DFT results

r2SCAN+rVV10 predicts that amorphous Hf64Ta36 oxide (remark: a learned potential made the glass) has a density of 9.081 g/cm³, a Young's modulus of 135 GPa, a mean coordination of the cations of 6.31, a mean bond length of 2.068 Å and a formation energy of -3.46 eV/atom.
r2SCAN with HSE06's shift gives amorphous TiO2-doped SiO2 (18 mol% TiO2) (remark: a learned potential made the glass) a calculated Tauc gap of 5.18 eV and a refractive index at 633 nm of 1.580.
r²SCAN predicts that amorphous GeO2-doped TeO2 (10 mol% GeO2) (remark: a learned potential made the glass) has a static dielectric constant of 21.4.
r²SCAN predicts that a-Al2O3-SiO2-P2O5 (molar ratio 53.5:42.5:3.9) (remark: a learned potential made the glass) has a static dielectric constant of 6.32.
r²SCAN gives amorphous Co75B20W5 alloy (remark: a learned potential made the glass) a density of 9.225 g/cm³, a mean coordination of 12.2, a mean bond length of 2.421 Å and a formation energy of 0.0599 eV/atom.
r²SCAN gives amorphous Zr66Sr18Al16 oxide (remark: a learned potential made the glass) a static dielectric constant of 18.2.
r²SCAN predicts that a-Se30Te28As21Ge21 (remark: a learned potential made the glass) has a static dielectric constant of 13.0.
r2SCAN with HSE06's shift gives a-ZrO1.77N0.15 (remark: a learned potential made the glass) a calculated Tauc gap of 4.03 eV and a refractive index at 633 nm of 2.247.
r2SCAN with HSE06's shift gives a-TiO2-Al2O3 (molar ratio 71.8:28.2) (remark: a learned potential made the glass) a calculated Tauc gap of 4.18 eV and a refractive index at 633 nm of 2.128.
r2SCAN with HSE06's shift predicts that a-SiO2-Al2O3-B2O3 (molar ratio 66.7:19.3:14) (remark: a learned potential made the glass) has a calculated Tauc gap of 6.82 eV and a refractive index at 633 nm of 1.496.
r2SCAN+rVV10 gives amorphous Al50Te50 oxide (remark: a learned potential made the glass) a density of 4.529 g/cm³, a Young's modulus of 67.5 GPa, a mean coordination of the cations of 4.12, a mean bond length of 1.852 Å and a formation energy of -2.06 eV/atom.
r²SCAN predicts that amorphous La51Si49 oxynitride with 40% N (remark: a learned potential made the glass) has a calculated gap with tail states of 3.12 eV.